Computed values

According to DFT (PBE), Cs4EuAl2Te6 in C2/m has a volume per atom of 49.0 Å³/atom.
According to DFT (r2SCAN), U2Si in C2/m has a volume per atom of 19.5 Å³/atom.
At the DFT (r2SCAN) level, Li2CrF4 in C2/m shows a volume per atom of 11.0 Å³/atom.
According to DFT (r2SCAN), wurtzite-kesterite copper zinc silicon selenide has a volume per atom of 21.1 Å³/atom.
According to hybrid DFT (HSE06), SrF4 in P4/nmm has a volume per atom of 15.9 Å³/atom.
According to r2SCAN+U, La2CrO2Br4 in P2_1/m has a volume per atom of 26.4 Å³/atom.
At the r2SCAN+rVV10 level, O2H5Br in C2/m shows a volume per atom of 10.5 Å³/atom.
According to optB86b-vdW, SiNF in Pmn2_1 has a volume per atom of 11.6 Å³/atom.